AgIn3Sn2Se8 (#160) by r2SCAN+rVV10 → orbital-resolved DOS at EF for Ag 4d (eV⁻¹ per Ag atom) 0.020, orbital-resolved DOS at EF for In 5s (eV⁻¹ per In atom) 0.021, orbital-resolved DOS at EF for In 5p (eV⁻¹ per In atom) 0.014, orbital-resolved DOS at EF for Sn 5s (eV⁻¹ per Sn atom) 0.32, orbital-resolved DOS at EF for Sn 5p (eV⁻¹ per Sn atom) 0.10, orbital-resolved DOS at EF for Se 4p (eV⁻¹ per Se atom) 0.17
CrFe6Ge (#123) by r2SCAN → orbital-resolved DOS at EF for Cr 3d (eV⁻¹ per Cr atom) 0.85, orbital-resolved DOS at EF for Fe 3d (eV⁻¹ per Fe atom) 0.91, orbital-resolved DOS at EF for Ge 4s (eV⁻¹ per Ge atom) 0.043, orbital-resolved DOS at EF for Ge 4p (eV⁻¹ per Ge atom) 0.18
La3Au2In3 (#189) by r2SCAN → orbital-resolved DOS at EF for La 5d (eV⁻¹ per La atom) 0.76, orbital-resolved DOS at EF for La 4f (eV⁻¹ per La atom) 0.11, orbital-resolved DOS at EF for Au 5d (eV⁻¹ per Au atom) 0.056, orbital-resolved DOS at EF for In 5s (eV⁻¹ per In atom) 0.052, orbital-resolved DOS at EF for In 5p (eV⁻¹ per In atom) 0.48
TiNb3Al4 (Pmn21) by r2SCAN → orbital-resolved DOS at EF for Ti 3d (eV⁻¹ per Ti atom) 1.07, orbital-resolved DOS at EF for Nb 4d (eV⁻¹ per Nb atom) 0.98, orbital-resolved DOS at EF for Al 3p (eV⁻¹ per Al atom) 0.15
Ac2Al2Ge (#63) by r2SCAN → orbital-resolved DOS at EF for Ac 6d (eV⁻¹ per Ac atom) 0.65, orbital-resolved DOS at EF for Ac 5f (eV⁻¹ per Ac atom) 0.069, orbital-resolved DOS at EF for Al 3p (eV⁻¹ per Al atom) 0.28, orbital-resolved DOS at EF for Ge 4s (eV⁻¹ per Ge atom) 0.007, orbital-resolved DOS at EF for Ge 4p (eV⁻¹ per Ge atom) 0.11
Ti2Te3 (#163) by r2SCAN+rVV10 → orbital-resolved DOS at EF for Ti 3d (eV⁻¹ per Ti atom) 0.96, orbital-resolved DOS at EF for Te 5s (eV⁻¹ per Te atom) 0.004, orbital-resolved DOS at EF for Te 5p (eV⁻¹ per Te atom) 0.086
Sc2RhPt (#225) by r2SCAN → orbital-resolved DOS at EF for Sc 3d (eV⁻¹ per Sc atom) 0.38, orbital-resolved DOS at EF for Rh 4d (eV⁻¹ per Rh atom) 0.48, orbital-resolved DOS at EF for Pt 5d (eV⁻¹ per Pt atom) 0.32
Sr2Mg6Ag3 (#189) by r2SCAN → orbital-resolved DOS at EF for Sr 4d (eV⁻¹ per Sr atom) 0.87, orbital-resolved DOS at EF for Ag 4d (eV⁻¹ per Ag atom) 0.027
Fe2Al5 (#194) by r2SCAN → orbital-resolved DOS at EF for Fe 3d (eV⁻¹ per Fe atom) 0.22, orbital-resolved DOS at EF for Al 3p (eV⁻¹ per Al atom) 0.026
ScMg2Au (P4mm) by r2SCAN → orbital-resolved DOS at EF for Sc 3d (eV⁻¹ per Sc atom) 0.85, orbital-resolved DOS at EF for Au 5d (eV⁻¹ per Au atom) 0.045
Zr3GeN (#63) by r2SCAN → orbital-resolved DOS at EF for Zr 4d (eV⁻¹ per Zr atom) 0.62, orbital-resolved DOS at EF for Ge 4s (eV⁻¹ per Ge atom) 0.010, orbital-resolved DOS at EF for Ge 4p (eV⁻¹ per Ge atom) 0.13, orbital-resolved DOS at EF for N 2p (eV⁻¹ per N atom) 0.053
V2RuPt2 (#12) by r2SCAN → orbital-resolved DOS at EF for V 3d (eV⁻¹ per V atom) 1.00, orbital-resolved DOS at EF for Ru 4d (eV⁻¹ per Ru atom) 0.66, orbital-resolved DOS at EF for Pt 5d (eV⁻¹ per Pt atom) 0.27
PrDyYb2S6 (#11) by r2SCAN+rVV10 → orbital-resolved DOS at EF for Pr 5d (eV⁻¹ per Pr atom) 0.030, orbital-resolved DOS at EF for Dy 5d (eV⁻¹ per Dy atom) 0.024, orbital-resolved DOS at EF for Yb 5d (eV⁻¹ per Yb atom) 0.028, orbital-resolved DOS at EF for Yb 4f (eV⁻¹ per Yb atom) 1.72, orbital-resolved DOS at EF for S 3p (eV⁻¹ per S atom) 0.21
CaCuF6 (#166) by r2SCAN → orbital-resolved DOS at EF for Ca 3d (eV⁻¹ per Ca atom) 0.009, orbital-resolved DOS at EF for Cu 3d (eV⁻¹ per Cu atom) 0.50, orbital-resolved DOS at EF for F 2p (eV⁻¹ per F atom) 0.20
La2Pd4GaAl3 (#115) by r2SCAN → orbital-resolved DOS at EF for La 5d (eV⁻¹ per La atom) 1.02, orbital-resolved DOS at EF for La 4f (eV⁻¹ per La atom) 0.090, orbital-resolved DOS at EF for Pd 4d (eV⁻¹ per Pd atom) 0.22, orbital-resolved DOS at EF for Ga 4s (eV⁻¹ per Ga atom) 0.032, orbital-resolved DOS at EF for Ga 4p (eV⁻¹ per Ga atom) 0.67, orbital-resolved DOS at EF for Al 3p (eV⁻¹ per Al atom) 0.77
VNi9Sn2 (P4/mmm) by r2SCAN → orbital-resolved DOS at EF for V 3d (eV⁻¹ per V atom) 0.72, orbital-resolved DOS at EF for Ni 3d (eV⁻¹ per Ni atom) 0.35, orbital-resolved DOS at EF for Sn 5s (eV⁻¹ per Sn atom) 0.006, orbital-resolved DOS at EF for Sn 5p (eV⁻¹ per Sn atom) 0.29
BaMg5In2 (#71) by r2SCAN → orbital-resolved DOS at EF for Ba 5d (eV⁻¹ per Ba atom) 0.58, orbital-resolved DOS at EF for In 5s (eV⁻¹ per In atom) 0.031, orbital-resolved DOS at EF for In 5p (eV⁻¹ per In atom) 0.62
ScTe (#194) by r2SCAN → orbital-resolved DOS at EF for Sc 3d (eV⁻¹ per Sc atom) 1.05, orbital-resolved DOS at EF for Te 5s (eV⁻¹ per Te atom) 0.004, orbital-resolved DOS at EF for Te 5p (eV⁻¹ per Te atom) 0.038
Li3Tl2 (#166) by r2SCAN → orbital-resolved DOS at EF for Tl 6s (eV⁻¹ per Tl atom) 0.053, orbital-resolved DOS at EF for Tl 6p (eV⁻¹ per Tl atom) 0.44
Ba3Pa2PuAs6 (#12) by r2SCAN+rVV10 → orbital-resolved DOS at EF for Ba 5d (eV⁻¹ per Ba atom) 0.51, orbital-resolved DOS at EF for Pa 6d (eV⁻¹ per Pa atom) 0.34, orbital-resolved DOS at EF for Pa 5f (eV⁻¹ per Pa atom) 1.89, orbital-resolved DOS at EF for Pu 6d (eV⁻¹ per Pu atom) 0.46, orbital-resolved DOS at EF for Pu 5f (eV⁻¹ per Pu atom) 1.08, orbital-resolved DOS at EF for As 4s (eV⁻¹ per As atom) 0.001
Pt2B (#62) by r2SCAN → orbital-resolved DOS at EF for Pt 5d (eV⁻¹ per Pt atom) 0.29, orbital-resolved DOS at EF for B 2p (eV⁻¹ per B atom) 0.15
Ta2ReBe2 (#127) by r2SCAN → orbital-resolved DOS at EF for Ta 5d (eV⁻¹ per Ta atom) 0.34, orbital-resolved DOS at EF for Re 5d (eV⁻¹ per Re atom) 0.45
Y8Bi3Sb3 (#5) by r2SCAN+rVV10 → orbital-resolved DOS at EF for Y 4d (eV⁻¹ per Y atom) 0.71, orbital-resolved DOS at EF for Bi 6s (eV⁻¹ per Bi atom) 0.006, orbital-resolved DOS at EF for Bi 6p (eV⁻¹ per Bi atom) 0.063, orbital-resolved DOS at EF for Sb 5s (eV⁻¹ per Sb atom) 0.006, orbital-resolved DOS at EF for Sb 5p (eV⁻¹ per Sb atom) 0.058
La3Ag2Zn (P4/mmm) by r2SCAN → orbital-resolved DOS at EF for La 5d (eV⁻¹ per La atom) 1.13, orbital-resolved DOS at EF for La 4f (eV⁻¹ per La atom) 0.11, orbital-resolved DOS at EF for Ag 4d (eV⁻¹ per Ag atom) 0.068, orbital-resolved DOS at EF for Zn 3d (eV⁻¹ per Zn atom) 0.021